r2SCAN meta-GGA run on DyRu2SiC [No. 63] finished: mean Bader charge (Dy) = 1.76 e, mean Bader charge (Ru) = -0.41 e, mean Bader charge (Si) = 0.21 e, mean Bader charge (C) = -1.16 e
r²SCAN shifted to the HSE06 gap run on Mn2Ru(CN)6 [No. 162] finished: refractive index at 589 nm (across c) = 1.94, refractive index at 589 nm (along c) = 2.19
r2SCAN meta-GGA run on La3Te4O10Cl5 [No. 2] finished: energy above hull = 0.0 meV/atom, cohesive energy = 4.61 eV/atom, density = 4.84 g/cm³, formation energy with spin-orbit coupling = -2.069 eV/atom
r²SCAN+rVV10 run on ordered Na0.5Li0.5GeCl3 [No. 146] finished: mean Bader basin volume (Na) = 8.8 Å³, mean Bader basin volume (Li) = 3.8 Å³, mean Bader basin volume (Ge) = 20.8 Å³, mean Bader basin volume (Cl) = 33.0 Å³